At the r2SCAN level, the (11-20) surface of Cr2AlC (space group R-3m) (5.6 Å film) shows a magnetic moment per atom of 1.18 μB/atom. At the HSE06 level, a nickel-for-calcium substitution (Ni_Ca) in K2NiF4-type Ca₂SiO₄ (25% Ni) shows a calculated max. energy gap near EF of 4.012 eV, a calculated electronic gap between occupied and empty levels of 4.012 eV, a M_tot per cell of 2 μ_B and a largest local spin magnetic moment μ_spin of 1.681 μ_B. According to MS-B86bl, a tungsten-for-scandium substitution (W_Sc) (12-fold site) in cubic Sc₄O (space group Pm-3m, No. 221) (1 in 32) (remark: doubtful: it includes the strain energy of another functional's geometry) has a substitution energy of 0.39 eV. According to r2SCAN, hexagonal NbVIr₆ (space group P-6m2, No. 187) has a near-Fermi-level density of states (DOS, window half-width ≈ 0.4 eV) of 0.424 states/eV per atom, a Voigt–Reuss–Hill shear modulus of 198.9 GPa, a VRH-averaged elastic modulus E of 499.7 GPa, a mixing energy relative to VIr₃ and NbIr₃ in the P63/mmc structure of 20.27 meV/atom, a ν_VRH of 0.256 and a longitudinal wave velocity of the polycrystalline aggregate of 5.682 km s⁻¹. At the r2SCAN level, BaSrMg5Ag5 (space group Pmmm) shows a ΔEf of -0.20 eV/atom. According to HSE06, orthorhombic Hf₂TiN (space group Immm, No. 71) (remark: doubtful: it includes the strain energy of another functional's geometry) has a ΔEf of -0.99 eV/atom. At the MACE-MPA-0 (machine-learned potential) level, tetragonal WPtNi₂ (space group I-4m2, No. 119) shows a Voigt–Reuss–Hill shear modulus of 102.3 GPa, a VRH-averaged elastic modulus E of 273.0 GPa, a second-order elastic constant C11 of 339.8 GPa, a second-order elastic constant C12 of 238.7 GPa, a second-order elastic constant C13 of 218.5 GPa and a second-order elastic constant C33 of 445.3 GPa. At the optB88-vdW level, an aluminum-for-magnesium substitution (Al_Mg) in orthorhombic MgYRh (space group Pnma, No. 62) (1 in 8) shows a near-Fermi-level density of states (DOS, window half-width ≈ 0.4 eV) of 0.535 states/eV per atom.